Simulation summary

RhPt5 in P4/mmm, (110) surface, 5.8 Å film | r2SCAN | mean distance to the nearest neighbour 2.705 Å | distance between the film's outermost nuclei 3.837 Å | shortest distance between two atoms 2.661 Å
tetragonal ScLiF4 in I41/a, tetragonal, (001) face, 7.5 Å thick film | HSE06 | mean distance to the nearest neighbour 1.923 Å | distance between the film's outermost nuclei 6.885 Å | shortest distance between two atoms 1.873 Å
rhombohedral Zr2HfS6 in R-3, rhombohedral, 2D form, thickness of 2 layers | HSE06+D3 | mean distance to the nearest neighbour 2.540 Å | height between the outermost atoms 8.936 Å | mean spacing of the layers 6.062 Å
tetragonal CoIrTiGe in I-4m2, tetragonal, (100) face, 9.6 Å thick film | r2SCAN | mean distance to the nearest neighbour 2.448 Å | distance between the film's outermost nuclei 8.207 Å | shortest distance between two atoms 2.196 Å
Al2C in P63/mmc, (11-20) surface, 9.3 Å film | r2SCAN | mean distance to the nearest neighbour 1.993 Å | distance between the film's outermost nuclei 7.611 Å | shortest distance between two atoms 1.897 Å
tetragonal Al4Ni3Rh in P4/mmm, tetragonal, (110) face, 8.2 Å thick film | r2SCAN | mean distance to the nearest neighbour 2.442 Å | distance between the film's outermost nuclei 6.360 Å | shortest distance between two atoms 2.379 Å
monoclinic Zr5ScN6 in C2/m, monoclinic, (010) face, 4.8 Å thick film | r2SCAN | mean distance to the nearest neighbour 2.216 Å | distance between the film's outermost nuclei 3.078 Å | shortest distance between two atoms 2.203 Å
Ti6Ta2Mo in P-3, (11-20) surface, 15.7 Å film | r2SCAN | mean distance to the nearest neighbour 2.674 Å | distance between the film's outermost nuclei 14.17 Å | shortest distance between two atoms 2.586 Å